Simulation summary

r2SCAN on HSE06 geometries gives Ni_C in diamond (carbon) (charge +1, spin 1/2, about C2v symmetry, nucleus: C with 4 C at 1.51 to 1.55 Å, 2.62 Å from the atom with the most spin, mean of 4 alike) (remark: in a test radical the isotropic part was over 25% off the all-electron value) an isotropic ¹³C hyperfine coupling a of 6.51 MHz and an axial ¹³C hyperfine coupling b (A∥ = a + 2b) of 1.41 MHz. DD-PBE0 on HSE06 geometries predicts that a nearest-neighbor B_C–F_i pair in 4H-silicon carbide [P63mc] (4H polytype, charge -1, spin 1/2, on the quasi-cubic site of C, about Cs symmetry, nucleus: C with 4 Si at 1.87 to 1.89 Å, 3.02 Å from the atom with the most spin, mean of 2 alike) (remark: this charge is never the stable one) has an isotropic ¹³C hyperfine coupling a of 11.1 MHz, an axial ¹³C hyperfine coupling b (A∥ = a + 2b) of 3.48 MHz and a net spin on the atom (in its Voronoi cell) of 0.031 electrons. r2SCAN on HSE06 geometries gives a nearest-neighbor C_Si–Hf_Si pair in low quartz (silica) (charge +1, spin 1/2, about C1 symmetry, nucleus: C with 3 O at 1.25 to 1.30 Å, part of the defect, 2.6 Å from the atom with the most spin) (remark: in a test radical the isotropic part was over 25% off the all-electron value) an isotropic ¹³C hyperfine coupling a of -0.37 MHz and an axial ¹³C hyperfine coupling b (A∥ = a + 2b) of 1.02 MHz. r2SCAN on HSE06 geometries predicts that a nearest-neighbor C_O–H_i pair in c-indium oxide (charge 0, spin 1/2, about C1 symmetry, nucleus: C with 1 H at 1.10 Å and 4 In at 2.16 to 2.48 Å, part of the defect and with the most spin) (remark: this charge is never the stable one; in a test radical the isotropic part was over 25% off the all-electron value) has an isotropic ¹³C hyperfine coupling a of 121 MHz and an axial ¹³C hyperfine coupling b (A∥ = a + 2b) of 60.4 MHz. DD-PBE0 on HSE06 geometries predicts that a nearest-neighbor C_N–Li_Al pair in wurtzite aluminum nitride [P63mc] (charge 0, spin 1/2, about Cs symmetry, nucleus: C with 1 N at 1.55 Å and 4 Al at 1.90 to 2.27 Å, part of the defect and with the most spin) (remark: this charge is never the stable one) has an isotropic ¹³C hyperfine coupling a of 47.6 MHz, an axial ¹³C hyperfine coupling b (A∥ = a + 2b) of 55.1 MHz and a net spin on the atom (in its Voronoi cell) of 0.587 electrons.